DFT results

HSE06 run on ZnFe(O2)F5 in No. 74 finished: computed smallest direct gap = 4.74 eV
r²SCAN run on Ti4SnC2Sb in No. 187 finished: real part of the relative permittivity at 633 nm = 0.70, ε″(633 nm) = 16
r2SCAN+U run on BiFeIrO6 in No. 163 finished: number of 6s electrons per bismuth atom in filled states = 1.4, EF-referenced center of mass of the occupied Bi 6s partial DOS = -9.17 eV, number of 6p electrons per bismuth atom in filled states = 1.1, EF-referenced center of mass of the occupied Bi 6p partial DOS = -5.47 eV, number of 3d electrons per iron atom in filled states = 5.7, EF-referenced center of mass of the occupied Fe 3d partial DOS = -6.88 eV
r²SCAN run on La2NiRh3Si4 in No. 115 finished: net spin moment = 0.00 μB/atom
r2SCAN+U+rVV10 run on CdMnCl6 in No. 166 finished: average net Bader charge per Cd atom = 1.23 e, average net Bader charge per Mn atom = 1.66 e, average net Bader charge per Cl atom = -0.48 e
r²SCAN run on Hf2PdPt3 in No. 99 finished: density of states at the Fermi level with spin-orbit coupling = 0.59 per eV per atom
HSE06 run on Li2AgScF6 in No. 146 finished: computed smallest direct gap = 5.56 eV, computed electronic band gap Eg with SOC included = 5.27 eV, computed smallest direct gap including spin–orbit coupling (SOC) = 5.43 eV
r²SCAN run on UOsB4 in No. 65 finished: stiffness coefficient c44 = 235 GPa, stiffness coefficient c55 = 160 GPa, stiffness coefficient c66 = 201 GPa
r²SCAN run on Y6Rh5Ir in Cmmm finished: unscreened Drude plasma energy = 4.08 eV, lowest bare plasma energy over all polarisations = 3.90 eV, lowest plasmon energy = 10.59 eV, plasmonic figure of merit −ε′/ε″ at 633 nm = 0.61, percentage of solar radiation absorbed by an opaque slab = 39 %, visible light transmittance of a 10 nm film = 47 %
r²SCAN run on Sc4C2BiP in No. 187 finished: interband contribution to ε2 at 3 eV = 9.7, interband contribution to ε2 at 5 eV = 8.6
r²SCAN run on ScNi6Si6 in No. 191 finished: enthalpy of formation = -0.55 eV per atom
r²SCAN run on TiRh2Ir in No. 123 finished: reflectance at 450 nm = 69 %, reflectance at 550 nm = 66 %, reflectance at 633 nm = 63 %, reflectance at 650 nm = 63 %
r²SCAN run on ZrTi2PdO in I4/mcm finished: bulk elastic modulus = 172 GPa
r²SCAN run on La2B3Br in No. 187 finished: average net Bader charge per La atom = 1.37 e, average net Bader charge per B atom = -0.63 e, average net Bader charge per Br atom = -0.86 e
HSE06 run on Cs2CdSnI6 in No. 225 finished: computed band gap Eg = 1.07 eV
r²SCAN run on CdGa2SeS3 in No. 1 finished: hole effective mass at 19° from the c axis = 0.50 m₀, effective mass of holes at 15° to the b-axis = 1.7 m₀, hole effective mass at 19° from the a* axis = 5.5 m₀